Computed values

We ran rev-vdW-DF2 on SiSbSe3 in R-3 and found that its shear modulus (Hill average) is 14.75 GPa, its Young's modulus (Hill average) is 37.69 GPa, its elastic constant C11 is 75.58 GPa, its elastic constant C12 is 27.86 GPa, its elastic constant C13 is 13.09 GPa and its elastic constant C33 is 29.14 GPa. When Ag6Ni2RhAu3 in Cmmm is calculated with r2SCAN, the mean distance from Rh to its 12 nearest neighbours is 2.744 Å. When MgSc4RuGa2 in R-3m is calculated with HISS, the density of states within about 0.4 eV of the Fermi level is 0.332 states/eV per atom. When PdAu4Al(010) in Amm2 (8.0 Å thick layer) is calculated with HISS+SOC, the work function is 4.86 eV. We ran HSE06@PBE on an atomically thin sheet of ordered In0.5Ga0.5Se in P3m1 (layer count 1) and found that its calculated smallest direct gap is 2.419 eV. We ran r2SCAN on MgSc2Au4Al in R-3m and found that its lattice constant a is 4.670 Å and its lattice constant c is 22.82 Å. We ran DSH on ordered AlP0.5Sb0.5 in Fdd2 and found that its calculated band gap is 1.86 eV. We ran r2SCAN on ordered Sn2.5Si0.5N4 in R-3m and found that its formation energy is -0.03 eV per atom. When N substituting for O (site 3 of 3) in Ca3ZnO4 in Pmn21 (1 in 16) is calculated with HISS, the calculated gap between filled and empty levels is 3.351 eV, the net spin moment of the cell is 1 μB and the largest spin moment on one atom is 0.717 μB. We ran HSE06 on molybdenum substituting for yttrium in β-Y2Si2O7 in C2/m (on 1 of 6 sublattice sites) and found that its substitution energy is 6.17 eV. When TaNb2MoSe8 in Pmm2 is calculated with rev-vdW-DF2, the density of states within about 0.4 eV of the Fermi level is 0.647 states/eV per atom. We ran mBEEF on a neutral aluminum vacancy (next to 10 Al and 2 Cr) in CrAl7 in Fm-3m (periodic cell with 32 atoms) and found that its density of states within about 0.4 eV of the Fermi level is 0.372 states/eV per atom, its spin polarisation near the Fermi level is 12.24 % and its largest spin moment on one atom is 3.496 μB. When TaW5Mo(010) in Fmm2 (11.2 Å thick layer) is calculated with EAM (force field), the surface energy is 2.41 J/m². We ran HSE06 on Si substituting for Al in TaW6Al in P4/mmm (1 in 4) (remark: doubtful: it includes the strain energy of another functional's geometry) and found that its substitution energy is 0.08 eV. We ran PBEsol on LuTlS2(11-20) in R-3m (3.9 Å thick layer) and found that its ionization potential is 5.61 eV. When neutral antisite iodine on the bromine sublattice in ordered GaTeBr0.5I0.5 in Cm (pure-element reservoirs, 36-atom supercell) is calculated with PET-OMat-S+D3(BJ) (machine-learned potential), the formation energy is 0.38 eV. We ran r2SCAN on a neutral germanium vacancy (site 5 of 5) in ordered Si0.5Ge0.3125Sn0.1875 in P3m1 (pure-element reservoirs, 64-atom supercell) (remark: doubtful) and found that its formation energy is 2.46 eV. We ran optB88-vdW on a thin (101)-oriented layer of ZrTiAg (~10 Å thick, outermost Ag replaced by Li) and found that its work function is 2.81 eV. We ran r2SCAN+rVV10 on tin substituting for antimony in SbSeCl in R-3m (on 1 of 8 sublattice sites) (remark: doubtful: the moment doesn't fit the electron count, so bands are partly filled on this k-mesh) and found that its calculated widest gap near the Fermi level is 0.366 eV and its calculated gap between filled and empty levels is 0.000 eV. We ran r2SCAN+SOC on MoRhPt(110) in I4mm (5.8 Å thick layer) and found that its work function is 4.93 eV. When Sc3ZnGa2 in P4/mmm is calculated with LDA, the density of states within about 0.4 eV of the Fermi level is 0.601 states/eV per atom. When Rh5Ni(110) in P4/mmm (7.5 Å thick layer) is calculated with r2SCAN, the mean distance to the nearest neighbour is 2.562 Å, the distance between the film's outermost nuclei is 5.590 Å and the shortest distance between two atoms is 2.473 Å. We ran HSE06 on CoNi4Si10(101) in I4/m (9.1 Å thick layer) and found that its density of states within about 0.2 eV of the Fermi level is 0.243 states/eV per atom. When the neutral oxygen self-interstitial in Li14P2N6O3 in P-3 (pure-element reservoirs, 25-atom supercell) is calculated with PBEsol+D3(BJ) (remark: doubtful: it includes the strain energy of another functional's geometry), the formation energy is -0.91 eV.